Simulation summary

| crystal | symmetry | system | method | remark | γ_surf [J m⁻²] |
|---|---|---|---|---|---|
| NiCu₄Al₅ | P4/mmm | (1 0 1) facet, 5.8 Å slab | r2SCAN+rVV10 | - | 1.9 |
| NiCuIn4 | P4/mmm | (101) surface, 3.6 Å film | HSE06 | doubtful: it includes the strain energy of another functional's geometry | 0.8 |